Simulation summary

Compound  Case  Functional  Remark  Result
quartz-type germanium oxide  fluorine atom occupying an oxygen lattice site, total spin moment of 1 μB in the 0 charge state and 0 μB in the -1 charge state, with a metastable structure in the 0 charge state  DD-r2SCAN  one charge is never the lowest (negative U); it has rearranged away from the named sites; the carrier moves to other atoms on the way, and a lower barrier may exist; one vibration describes it poorly; from an extrapolated curve; such barriers missed their lab check, and real ones can be far lower  height of the crossing point above the initial-state minimum in the configuration coordinate diagram, hole capture at q = -1 2.40 eV
α-gallium mononitride  gallium-site vacancy neighboring a magnesium atom occupying a gallium lattice site, total spin moment of 0 μB in the 0 charge state and 1 μB in the -1 charge state, with a metastable structure in the -1 charge state  HISS  such barriers missed their lab check, and real ones can be far lower  classical electron-capture energy barrier from the crossing of the configuration-coordinate curves, initial charge 0 0.13 eV; E_b (Marcus), electron capture, q = 0 0.10 eV; Marcus barrier height for hole trapping at the defect with charge -1 0.27 eV
diamond cubic elemental silicon  substitutional tellurium atom neighboring a substitutional bismuth atom, M_tot = 0 μ_B at q = +3, M_tot = 1 μ_B at q = +2  r²SCAN  one charge is never the lowest (negative U); the pair isn't bound at some charges; one charge would lose its carrier to a band; such barriers missed their lab check, and real ones can be far lower  height of the crossing point above the initial-state minimum in the configuration coordinate diagram, hole capture at q = +2 0.10 eV; Marcus barrier height for hole trapping at the defect with charge +2 0.10 eV
monoclinic hafnium dioxide  oxygen-site vacancy neighboring a strontium atom occupying a hafnium lattice site, oxygen site having 3 hafnium neighbours, mean distance 2.08 Å, excess of spin-up over spin-down worth 0 μB at charge +2 and 1 μB at charge +1, charge +1 relaxed to a metastable form  HSE06  one charge is never the lowest (negative U); the carrier changes its orbital on the way; from an extrapolated curve; such barriers missed their lab check, and real ones can be far lower  classical electron-capture energy barrier from the crossing of the configuration-coordinate curves, initial charge +2 0.06 eV